Calculated properties

| Formula | Case | Theory | Remark | Maximum zone-center phonon frequency (no LO-TO splitting) [cm⁻¹] |
|---|---|---|---|---|
| sudburyite (PdSb) | +4.5% biaxial strain in (10-10), no Poisson relaxation | PBE | without LO-TO splitting | 137 |
| rocksalt ScSb | - | PBE | without LO-TO splitting | 207 |